At the ωB97X-D3(BJ) level, the transition structure for formation of MoO(CH$_{3}$)Cl$_{3}$ and In(CH$_{3}$)$_{2}$Cl via gas-phase ligand exchange of MoOCl$_{4}$ with In(CH$_{3}$)$_{3}$ (singlet-state reaction) shows an incipient In–Cl bond distance of 2.60 Å and a Mayer bond order (MBO) of the In–Cl bond being formed of 0.27.

According to ωB97X-D3(BJ), the product adduct in the gas-phase ligand-exchange reaction of SiHCl$_{3}$ with In(CH$_{3}$)$_{3}$ to give SiHCl$_{2}$CH$_{3}$ and In(CH$_{3}$)$_{2}$Cl (S = 0) has an In–Cl separation for the bond created by the reaction of 2.40 Å and a MBO of the In–Cl bond that forms in the reaction of 0.80.

At the ωB97X-D3(BJ) level, the gas-phase SnCl$_{2}$···In(CH$_{3}$)$_{3}$ adduct formed prior to ligand exchange to Sn(CH$_{3}$)Cl and In(CH$_{3}$)$_{2}$Cl (S = 0) shows an In–Cl separation for the bond created by the reaction of 4.35 Å and a MBO of the In–Cl bond that forms in the reaction of 0.02.